We ran PBEsol on a neutral O vacancy (3-fold site) in YNbO4 (space group P2/c) (24-atom cell, from the pure elements) and found that its formation energy is 6.32 eV. When the HfGeTe4 (110) surface (space group Cmc2_1) (thickness t = 7.7 Å) is calculated with vdW-DF-cx, the theoretical smallest direct gap is 0.470 eV. When PtNiGeSi (space group Pmn2_1) is calculated with PW91 (remark: doubtful: it includes the strain energy of another functional's geometry), the formation energy is -0.44 eV/atom. We ran PBE+D3(BJ) on Ti5AlI2 (titanium aluminum iodide) (space group I4/mmm) and found that its volume is 21.1 Å³/atom. We ran PBEsol on a (101) slab of EuFe2As2 (europium iron arsenide) (space group I4/mmm) (thickness t = 7.4 Å) and found that its density of states within about 0.2 eV of the Fermi level is 1.590 states/eV per atom, its spin polarisation near the Fermi level is 29.02 % and its largest spin moment on one atom is 6.644 μB. When the FeSi-type OsSi (001) surface (thickness t = 7.2 Å) is calculated with PET-MAD-S 1.6 (machine-learned potential), the surface energy is 3.00 J/m2. We ran HSEsol on the SiGe (100) surface (space group Pmma) (d_slab = 5.9 Å, hydrogen termination) and found that its ionization potential is 5.15 eV. We ran PET-OMat-S (machine-learned potential) on Hf5ZrTiN7 (space group R3m) and found that its formation energy is -1.79 eV/atom. When a neutral H interstitial in Pt (space group Fm-3m) (27-atom cell) is calculated with r²SCAN, the largest shift of a host atom is 0.034 Å. We ran HSE06 on a (11-20) slab of ScCuS2 (scandium copper sulfide) (space group P3m1) (thickness t = 3.8 Å) and found that its ionization potential is 6.05 eV. We ran r²SCAN on Y4SeSTe4 (space group Imm2) and found that its lattice constant a is 4.531 Å, its lattice constant b is 19.60 Å and its lattice constant c is 7.859 Å. We ran PBE+rVV10L on a sheet of TiSnS2Se2 (space group Pm) (2 layers) (remark: doubtful) and found that its work function is 5.77 eV. We ran MACE-MPA-0 (machine-learned potential) on a neutral O self-interstitial in GaAl3O6 (gallium aluminum oxide) (space group R3) (40-site supercell, all Δμ = 0 relative to the elemental phases) and found that its formation energy is 3.65 eV. We ran LDA on the Pb2SSe (100) surface (space group Pmn2_1) (thickness t = 4.3 Å) and found that its electron affinity is 3.53 eV. When the B19 TiPt (100) surface (space group Pmma) (thickness t = 4.6 Å) is calculated with PBE, the density of states within about 0.2 eV of the Fermi level is 1.559 states/eV per atom. We ran PBE on NiHfO3 (nickel hafnium oxide) (space group R-3) and found that its electron effective mass is 2.53 m_e. We ran PBEsol on Cu2InAlO4 (copper indium aluminum oxide) (space group C2/m) and found that its elastic Debye temperature is 446.1 K. When Y2GaInN4 (space group R-3m) is calculated with r²SCAN, the theoretical smallest direct gap is 2.235 eV. When the (0001) surface of WMo2 (space group P-3m1) (5.4 Å film) is calculated with EAM (force field), the surface energy is 2.88 J/m2. When Sb-site Sn in half-Heusler NbCoSb (substituted fraction x = 1/8) is calculated with rev-vdW-DF2 (remark: doubtful: it includes the strain energy of another functional's geometry), the substitution energy is -0.37 eV. When Nb substituting for Al in B2 AlRu (space group Pm-3m) (25% Nb) is calculated with rev-vdW-DF2, the density of states within about 0.4 eV of the Fermi level is 0.534 states/eV per atom. We ran PBEsol on a (001) film of MgFe2O3 (about 13 Å thick, with Co for the outermost Fe) and found that its work function is 4.07 eV. We ran PBEsol on a (010) slab of TiTa2NbO8 (titanium tantalum niobium oxide) (space group Imm2) (thickness t = 6.9 Å) and found that its work function is 3.88 eV. In the lab, Si3N4 (amorphous) shows an electron affinity of 2.1 eV. When the beta-Si3N4 (0001) surface (space group P6_3/m) (thickness t = 4.4 Å) is calculated with PBEsol, the electron affinity is 4.65 eV. When the (110) surface of CuPN2 (space group I-42d) (7.7 Å film) is calculated with PBE+D3(BJ) (remark: doubtful: it includes the strain energy of another functional's geometry), the surface energy is 1.95 J/m2. We ran PBE on a (11-20) slab of CrN (chromium nitride) (space group P-6m2) (thickness t = 8.0 Å) and found that its magnetic moment is 0.39 μB/atom. When the (0001) surface of Cu3Sn (space group P63/mmc) (8.5 Å film) is calculated with PBEsol, the surface energy is 1.11 J/m2. We ran PBEsol on a (11-20) slab of Pt-Pb compound PtPb (space group P6_3/mmc) (thickness t = 6.5 Å) and found that its work function is 4.41 eV. We ran PBEsol on the (100) surface of Sc3RuC4 (space group Immm) (8.2 Å film) and found that its surface energy is 2.31 J/m2. When the rutile RuO2 (001) surface (thickness t = 7.7 Å) is calculated with PBEsol, the mean distance to the nearest neighbour is 1.881 Å, the distance between the film's outermost nuclei is 6.016 Å and the shortest distance between two atoms is 1.828 Å. When Zn5S4Se (space group I-4) is calculated with r²SCAN, the theoretical widest gap near the Fermi level is 2.368 eV and the theoretical gap between filled and empty levels is 2.368 eV. When a 2D sheet of GaS (gallium sulfide) is calculated with vdW-DF-cx, the theoretical band gap is 2.49 eV.